Task: estimate the optB88-vdW result for Ba2 Mn1 O8 Re1 Sr1 [R3m, rhombohedral].
Answer: density of states within about 0.4 eV of the Fermi level 0.433 states/eV per atom, spin polarisation near the Fermi level 71.21 % and largest spin moment on one atom 1.980 μB

Q: What does LDA give for fluorite-type CoSi2 [Fm-3m]?
A: The density of states within about 0.4 eV of the Fermi level is 0.316 states/eV per atom.

Q: What does r²SCAN give for Cd7 S5 Se1 Te1 [R3m, rhombohedral]?
A: The density of states within about 0.4 eV of the Fermi level is 0.090 states/eV per atom.

Q: What does r²SCAN give for Mo2 S1 Se3 [P-3m1, trigonal] (constrained to the Ti2SSe3 lattice)?
A: The density of states within about 0.4 eV of the Fermi level is 0.646 states/eV per atom.

Q: What does HSE12s give for Cd2 Ge1 Rh2 [C2/m, monoclinic]?
A: The density of states within about 0.4 eV of the Fermi level is 0.333 states/eV per atom.

Q: What does r²SCAN give for Fe5 Ge2 Mo1 [P-4m2, tetragonal]?
A: The density of states within about 0.4 eV of the Fermi level is 0.605 states/eV per atom, the spin polarisation near the Fermi level is 0.78 %, the highest zone-centre vibration of the computed cell is 318.7 cm⁻¹ and the largest spin moment on one atom is 2.832 μB.

Task: estimate the BLYP result for Hf1 N6 Nb5 [P-6m2, hexagonal].
Answer: density of states within about 0.4 eV of the Fermi level 0.248 states/eV per atom

Task: estimate the WC result for Co1 Ir1 Pt4 [C2/m, monoclinic].
Answer: density of states within about 0.4 eV of the Fermi level 1.282 states/eV per atom, spin polarisation near the Fermi level -19.23 % and largest spin moment on one atom 1.975 μB

Task: estimate the GGA-PBEsol result for TiV2SiC4 [Pmm2].
Answer: density of states within about 0.4 eV of the Fermi level 0.465 states/eV per atom, shear modulus (Hill average) 73.83 GPa, Young's modulus (Hill average) 197.6 GPa, highest zone-centre vibration of the computed cell 757.2 cm⁻¹, energy of mixing from TiSi3C4 and TiV3C4 in the Pmm2 structure 69.79 meV/atom and Poisson's ratio (Hill average) 0.338

Q: What does PBEsol+SOC give for NaAg5Po2F2 [I4/mmm]?
A: The density of states within about 0.4 eV of the Fermi level is 0.193 states/eV per atom.

Q: What does r²SCAN give for Zr4VCr3Ge4 [C2/m] (remark: doubtful: the cells may be in different spin or electronic states, so their differences needn't come from the stated change)?
A: The density of states within about 0.4 eV of the Fermi level is 0.482 states/eV per atom and the highest zone-centre vibration of the computed cell is 283.2 cm⁻¹.

Task: estimate the TM result for Mg4Au4GaSn3 [P-43m].
Answer: density of states within about 0.4 eV of the Fermi level 0.337 states/eV per atom

Task: estimate the BEEF-vdW result for Sr3 Zn1 [P4/mmm, tetragonal].
Answer: density of states within about 0.4 eV of the Fermi level 1.054 states/eV per atom

Q: What does r²SCAN+rVV10 give for Ag1 In2 [Fm-3m, cubic]?
A: The density of states within about 0.4 eV of the Fermi level is 0.362 states/eV per atom.

Task: estimate the rVV10 result for CrCuSi2Te6 [R3].
Answer: density of states within about 0.4 eV of the Fermi level 0.514 states/eV per atom, spin polarisation near the Fermi level 1.99 %, highest zone-centre vibration of the computed cell 454.9 cm⁻¹, largest spin moment on one atom 2.947 μB and energy of mixing from CrSiTe3 and CuSiTe3 in the R-3 structure 12.00 meV/atom

Task: estimate the GGA-PBEsol result for N6 Nb1 Ti2 Zr3 [P3m1, trigonal].
Answer: density of states within about 0.4 eV of the Fermi level 0.383 states/eV per atom, shear modulus (Hill average) 167.4 GPa, Young's modulus (Hill average) 420.0 GPa, elastic constant C11 486.3 GPa, elastic constant C12 158.4 GPa and elastic constant C13 203.6 GPa